First-principles data

α-AlF3(01-12) (CN = 5 site), reaction Al* + 3 F* + 2 CF3COOH(g) → Al vacancy + AlF(CF3COO)2(g) + 2 HF(g) at a top Al atom (originally bonded to 5 F), surface area of 1.92 nm² per cell
functional: rev-vdW-DF2//r2SCAN+rVV10
remark: r2SCAN+rVV10 missed its lab check on which materials etch
overall ΔE per removed atom: 4.80 eV

bare β-Ga2O3(010), band of the Ga-O stretch of O bonded to Ga and Mo (one mode per cell) at the reacting site after the step MoO2Cl2 → MoO2Cl* + Cl*, 1.4 nm² cell
functional: GGA-PBEsol
remark: not checked against measurements; other bonds also changed, which the equation doesn't show; the product may have lower forms; rough, from few k-points
in-plane IR intensity per cell (x + y): 140 km/mol

oxygen vacancy close to the Si(001)–SiO2 interface in structural model 2, 1.4 Å into the Si from interface 1, total charge 0, reaction: Si-Si + H2S → Si-SH + H-Si
functional: HSE06 + transition-state theory with a kT/h prefactor
remark: one path at one site in one model; may include a change elsewhere in the stack; not checked against measurements
log10 of the ZPE-corrected forward rate constant in s⁻¹ at 125 °C: -0.7
log10 of the ZPE-corrected forward rate constant in s⁻¹ at 400 °C: 5.1
log10(k_reverse [s⁻¹]) at 125 °C, incl. ZPE: -7.9
log10(k_reverse [s⁻¹]) at 400 °C, incl. ZPE: 0.8

GaAs, Ti_Ga, charge -1, spin 1, about Td symmetry, nucleus: As with 4 Ga at 2.44 to 2.45 Å, 6.21 Å from the atom with the most spin, mean of 12 alike
functional: PBEsol on HSE06 geometries
⁷⁵As nuclear quadrupole coupling constant: -7.07 MHz
spin density integrated over the atom's Voronoi cell: 0.003 electrons